Calculated properties

Zn3Al2Te6 [R3], (10-10) slab / r2SCAN+rVV10 (remark: may be polar) / γ_surf 0.53 J/m²